First-principles data

- Lu<sub>2</sub>Sc<sub>4</sub>Bi<sub>3</sub>Te<sub>3</sub> (#12): GGA-PBEsol formation energy -0.96 eV atom⁻¹
- RbNiBiF<sub>6</sub> (#143): GGA-PBEsol formation energy -2.23 eV atom⁻¹